LaYO3 [P3m1], (11-20) surface, 7.6 Å film / MS2 / VBM depth below vacuum: 4.2 eV
GeSb [Fm-3m], (001) surface, 8.6 Å film / optB88-vdW / vacuum work function: 4.6 eV
In2Ga3AlAsP5 [Cm] / rSCAN (remark: doubtful: it includes the strain energy of another functional's geometry) / enthalpy of mixing ΔH$_{mix}$ from the Cm end members In$_2$Ga$_3$AlP$_6$ and In$_2$Ga$_3$AlAs$_6$: 8.205 meV/atom
Mg$_2$ZnSTe$_2$ [P3m1], (11$\bar{2}$0) surface, film 8.7 angstroms in thickness / PBE / surface energy σ: 0.2 J m⁻²